[LDA] CoY3Te in P2_1/m, (110) surface plane, slab thickness = 3.5 Å: WF = 2.98 eV
[LDA] Ba2N in R-3m, (10-11) surface plane, slab thickness = 13.4 Å: WF = 2.22 eV
[PBEsol] Co5Ge3 in P63/mcm, (10-11) surface, 9.3 Å film: WF = 4.66 eV
[PBEsol] YFeAl4 in Pmma, (001) surface, 20.0 Å film: WF = 3.69 eV
[PBEsol] Al6Ga2Co in P-62m, (10-10) surface plane, slab thickness = 11.8 Å: WF = 4.33 eV
[HSE06] Zn3Pd2Sc3 in P-62m, (10-10) surface plane, slab thickness = 6.0 Å: WF = 3.41 eV
[HSE06] Zr3Ir2RhAl3 in P-62m, (10-10) surface, 12.2 Å film: WF = 4.07 eV
[MS1] GaPt2Si in P2_1/m, (001) surface plane, slab thickness = 18.7 Å: WF = 4.13 eV